Simulation summary

At the harmonic transition-state theory on rev-vdW-DF2 level, the reaction Ru(C2H5)Cp(CO)2* → RuCp(CO)2* + C2H5* on Ru(0001) precovered with 5.0 C2H5 per nm² (in-plane cell area 1.59 nm²) (remark: this method missed its lab check on clean surfaces' barriers; the layer rearranges into a higher form than its reference, and a lower one may exist; the search may have missed a lower arrangement of the layer; any barrier to entering the layer is left out; may be too fast, as any rise to the separated fragments isn't counted) shows a log10 of the reactive sticking probability at 300 °C, assuming no blocking by the layer of -3.9.
According to harmonic transition-state theory on RPBE//rev-vdW-DF2, the reaction (CH3)2NNH2* → N(CH3)2* + NH2* on Mo(110) precovered with 2.3 (EtCp) per nm² (1.75 nm² cell) (remark: any barrier to entering the layer is left out; may be too fast, as any rise to the separated fragments isn't counted) has a log10 of the reactive sticking probability at 300 °C, assuming no blocking by the layer of -16.5.